Calculated properties

cubic CdTe (100)/cubic InSb (100) heterointerface, coincidence cell 2 by r²SCAN+rVV10 with HSE06 band edges (remark: this method missed its lab check) -> conduction band offset E$_c$(CdTe) − E$_c$(InSb) 0.76 eV
GaAs(111)B (F4̄3m) covered by Ag₂BaSnSe₄(010) (I222) by r²SCAN+rVV10 -> interface separation energy 1.06 J/m^2, minimum distance across the interface d$_{min}$ 2.37 angstrom, dipole-induced potential shift at the interface 0.11 eV